Task: estimate the GGA-PBEsol result for CaBi2SnO6 (R3) (-0.5% uniaxial strain along [11-20]) (remark: without LO-TO splitting).
Answer: top zone-centre optical mode 594 1/cm

Q: What does PET-OMat-S (machine-learned potential) give for Sr<sub>2</sub>ZnAl (No. 160)?
A: The Hill shear modulus is 9.88 GPa, the Young's modulus E in the Hill approximation is 26.07 GPa, the C<sub>11</sub> is 45.48 GPa, the C<sub>12</sub> is 25.74 GPa, the C<sub>13</sub> is 12.49 GPa and the C<sub>33</sub> is 31.81 GPa.